| formula | symmetry | functional | calculated E$_{gap}$ [eV] |
|---|---|---|---|
| MgHgSeTe | Pmm2 | HSEsol | 1.16 |